Compound	Symmetry	System	Theory	Remark	Result
Y6CoTe2	Amm2	(010) surface	r²SCAN	-	surface formation energy 0.65 J m⁻²
AgNa2Sb	No. 63	-	r2SCAN+rVV10	-	energy separation to the next conduction band at the CBM 0.06 eV; minimum splitting between the top two valence bands near the VBM 0.22 eV; effective hole mass mh* along the direction of smallest mass 0.39 mₑ; maximum eigenvalue of the hole effective-mass tensor 1.33 mₑ; depth of the highest opposite-spin valence state below the valence band maximum 0.00 eV; VB1–VB2 splitting at the VBM 0.61 eV
NiPtAl2	P4/mmm	(102) surface, no spin	r²SCAN	-	electron work function 4.83 eV
orthorhombic CrSmO3	-	-	r2SCAN+U	4f moments left out	magnetization M 0.00 μB/atom
AlZnPS	No. 160	substitutional Be on the Al site (Be_{Al})	r2SCAN, against HSE06's band edges	-	donor depth below Ec 2.82 eV; depth of the defect's deepest level from the nearer band edge 0.19 eV; acceptor level above the VBM 0.19 eV
LaRh3Ge2	P6/mmm	(11-21) surface	r2SCAN+rVV10	-	surface formation energy 1.70 J m⁻²
Ga2AlN3	Imm2	-	TASK	-	calculated direct–fundamental bandgap difference (TASK) 0.00 eV
MgCu2GeSe4	No. 121	-	r²SCAN	-	calculated minimum vertical gap between the valence and conduction bands 0.46 eV
Mn3NbP6O24	No. 146	-	r²SCAN	-	ΔHf -2.23 eV/atom
beta-HfNI	-	-	HSE	-	calculated bandgap 1.75 eV
TiAl3-type Ga3Ta	-	(001) surface	r²SCAN	-	surface formation energy 1.36 J m⁻²
ZrCl3	No. 12	-	r2SCAN+rVV10	-	magnetization M 0.00 μB/atom